Simulation summary

Crystal  Space group  Method  Remark  Result
AgTaSb2S6  P21  r²SCAN+rVV10  -  magnetic moment 0.00 μB per atom
Ca$_2$Pt$_2$O$_5$  P2$_1$/c  r2SCAN  -  formation energy -1.84 eV per atom
Ca$_3$Zn$_2$O$_5$  P3m1  r2SCAN  -  largest atomic moment 0.23 μB; magnetisation 0.01 T; size of the spin polarisation at Fermi level 75 %; lead of parallel spins over the best other order 4 meV per magnetic atom
Ca$_5$Fe$_2$(CO$_3$)$_8$  P1  r2SCAN  -  formation energy -2.06 eV per atom
SrCoMnN2  Cmcm  r2SCAN  -  formation energy -0.46 eV per atom
NiPd$_2$F$_6$  P2$_1$/c  r²SCAN+U  -  largest atomic moment 1.74 μB; magnetisation 0.00 T; lead of parallel spins over the best other order -65 meV per magnetic atom
Ba$_2$OI$_2$  Ibam  r2SCAN  -  bulk modulus 25 GPa
Mn$_3$SiO$_8$  P$\bar{3}$m1  r2SCAN  -  density 5.06 g/cm³; cohesive energy 5.18 eV/atom
GeV$_2$S$_7$  P$\bar{1}$  r²SCAN+rVV10  the magnetic order is undecided  magnetic moment 0.20 μB per atom
HoY$_3$Cu$_4$Ge$_4$  P6$_3$mc  r²SCAN+rVV10  -  formation energy -0.78 eV per atom
CoWO3(BO3)  P21/m  r²SCAN+U  -  density 4.57 g/cm³
GaSnNO4  Pmn21  r²SCAN+rVV10  -  magnetic moment 0.00 μB per atom